Simulation summary

InGaZnO₄ quenched into the amorphous state at 270 K ps⁻¹, O atom (bonded to 1 In, 1 Ga and 2 Zn; 2.82 Å from the defect) at interstitial H (charge -1; as H on metal; nearest metals Zn at 1.7 Å, Zn at 1.7 Å, Zn at 2.4 Å, Zn at 2.5 Å and Zn at 3.0 Å) | DFT (r2SCAN) (remark: such values missed their lab check; a learned potential made the glass; usually not the lowest form at this charge) | nuclear quadrupole coupling constant C_Q of ¹⁷O 3.62 MHz | quadrupole asymmetry parameter η 0.47